According to r²SCAN+rVV10, the trigonal lanthanum oxide (0001)/monoclinic PbTi3O7(001) interface has a work of separation of 1.73 J m-2, a minimum distance across the interface d_min of 1.85 Å and a dipole-induced potential shift at the interface of -0.924 eV.